Calculated properties

| formula | space group | method | result |
|---|---|---|---|
| Al5As5B2P2 | R3m | PET-MAD-S 1.6 (machine-learned potential) | elastic constant C44 47.86 GPa; Poisson's ratio (Hill average) 0.239; Vickers hardness (empirical estimate) 7.904 GPa; longitudinal speed of sound in a polycrystal 6.531 km/s; transverse speed of sound in a polycrystal 3.822 km/s; elastic Debye temperature 467.7 K |
| Sc2AlN3 | Immm | HSE06 | theoretical band gap 1.6 eV |